4H-SiC, Fe interstitial defect, total spin moment of 3 μB in the +1 charge state and 2 μB in the 0 charge state, with a metastable structure in the +1 charge state by DD-r2SCAN (remark: such values missed their lab check) -> relaxation energy (charge +1, from the geometry of charge 0) 0.39 eV, Huang Rhys factor (charge +1, from the geometry of charge 0) 5.6, effective phonon energy (charge +1, along the +1/0 configuration coordinate) 61 meV, relaxation energy (charge 0, from the geometry of charge +1) 0.38 eV, Huang Rhys factor (charge 0, from the geometry of charge +1) 5.4, effective phonon energy (charge 0, along the +1/0 configuration coordinate) 63 meV
m-HfO2, Cr substituting for Hf, total magnetic moment 1 μB for q = +1 and 2 μB for q = 0 by r²SCAN (remark: from an extrapolated curve; such values missed their lab check) -> relaxation energy (charge +1, from the geometry of charge 0) 0.81 eV, Huang Rhys factor (charge +1, from the geometry of charge 0) 22
diamond cubic Si (Fd-3m), Pt on Si's site next to Zn on Si's site, net spin 0 μB at charge 0 and 1 μB at charge -1 by HSE (remark: such values missed their lab check) -> relaxation energy (charge 0, from the geometry of charge -1) 0.15 eV, Huang Rhys factor (charge 0, from the geometry of charge -1) 15, effective phonon energy (charge 0, along the 0/-1 configuration coordinate) 10 meV, relaxation energy (charge -1, from the geometry of charge 0) 0.14 eV, Huang Rhys factor (charge -1, from the geometry of charge 0) 15, effective phonon energy (charge -1, along the 0/-1 configuration coordinate) 9 meV
alpha-quartz SiO2 (P3_221, No. 154), defect pair of a vacant O site and As substituting for Si, total spin moment of 0 μB in the +1 charge state and 1 μB in the 0 charge state, with a metastable structure in the 0 charge state by HSE (remark: from an extrapolated curve; such values missed their lab check) -> relaxation energy (charge 0, from the geometry of charge +1) 3.41 eV